compound; case; method; quadrupole coupling eQVzz/h of ²⁵Mg [MHz]; net spin on the atom (in its Voronoi cell) [electrons]
MgO; Ag replacing Mg (Ag(Mg)), charge 0, spin 1/2, about D4h symmetry, nucleus: Mg with 6 O at 1.99 to 2.12 Å, 4.25 Å from the atom with the most spin, mean of 4 alike; PBEsol on HSE06 geometries; -5.29; 0.003